Computed values

* cubic GaAs, substitutional iridium on the gallium site, charge +1, spin 1/2, about C3v symmetry, nucleus: Ga with 4 As at 2.45 to 2.46 Å, 8.07 Å from the atom with the most spin, mean of 3 alike: PBEsol on HSE06 geometries (remark: sensitive to the k-mesh) Voronoi spin population of the atom 0.006 electrons
* cubic Sc₂O₃, substitutional tungsten on the scandium site, on the 8a site with 6 O neighbours at a mean 2.12 Å: r²SCAN nearest-neighbor W-O distance (charge state -2) 2.13 Å, W off-site displacement, q = -2 0.40 Å
* amorphous Al₂O₃ surface at a coverage of 7.2 F atoms per nm², F atom (in CF; bonded to C) of reacted CF2 (split into CF (on Al and O) and F (on Al)), coverage 0.90 per nm²: r2SCAN+rVV10 (remark: one small patch, and a learned potential made the glass; the surface is metastable, as it has a lower form; other products may be lower) fluorine–carbon bond length 1.32 Å, vertical offset Δz from the highest non-H atom of the pre-adsorption surface -0.4 Å
* hydrogen-terminated silicon (110) with one Si-H bond per top-layer atom, etch step (*Si)SiF3 → *SiF + SiF2(g) (SiF2 leaving; once the site has reacted with 2 HF), 1.25 nm² cell: HSE06-D3(BJ)//r2SCAN+rVV10 (remark: r2SCAN+rVV10 missed its lab check on desorption; may include the relief of strain in an etched pit) reaction energy ΔE with the products at infinite separation 1.10 eV, desorption energy E_des of the volatile product 0.35 eV
* A-type La₂O₃, complex of substitutional silicon on the lanthanum site and substitutional silicon on the lanthanum site, charge 0, C1 but nearly Cs symmetry: RPBE at r2SCAN's lattice ⟨d(Si–O)⟩ (4 neighbors, defect Si with the smaller minimum Si–O distance) 1.670 Å, mean bond length d_Si–O over 2 bonds of the defect Si whose shortest bond to O is the longer of the two 1.739 Å
* non-crystalline Ga-Zn oxide of metal composition Ga:Zn = 1:1, O atom (bonded to 2 Ga and 1 Zn; 2.80 Å from the defect) at interstitial H (charge -1; as a hydroxyl; nearest metals Zn at 2.4 Å, Ga at 2.5 Å, Ga at 2.6 Å, Zn at 2.7 Å and Ga at 3.0 Å): r²SCAN (remark: not checked against measurements; a learned potential made the glass; metals trap two of the electrons; includes a lasting rearrangement of the glass; without the cell's charged background, about 0.2 eV higher per unit of positive charge; with the core hole its sign may differ) O 1s BE shift (initial state only) vs. mean O BE of the defect-free film -0.67 eV, defect-induced initial-state shift in the O 1s binding energy of the same atom 0.05 eV
* alpha-GaN, complex of substitutional silicon on the gallium site and substitutional cadmium on the gallium site, in its lowest form at each charge: HSE (remark: not checked against measurements) lowest principal value of the elastic dipole tensor for q = +1, E_F = E_VBM (positive = expansive) 1.1 eV, intermediate principal double-force moment of the defect (elastic dipole, positive = expansive), charge +1, Fermi level at the top of the valence band 3.4 eV, P_max(q = +1, E_F = E_VBM), largest eigenvalue of the elastic dipole tensor (positive = expansion) 7.6 eV
* gaseous GaMe(OMe)2, name: dimethoxo(methyl)gallium: G0W0@ωB97X-D3(BJ)//ωB97X-D3(BJ) (remark: not checked against measurements) IE of occupied level 2, numbered from the top with degenerate levels merged 10.4 eV, IE of occupied level 3, numbered from the top with degenerate levels merged 10.7 eV, IE of occupied level 4, numbered from the top with degenerate levels merged 12.4 eV, IE of occupied level 5, numbered from the top with degenerate levels merged 14.3 eV, IE of occupied level 6, numbered from the top with degenerate levels merged 14.4 eV, IE of occupied level 7, numbered from the top with degenerate levels merged 14.5 eV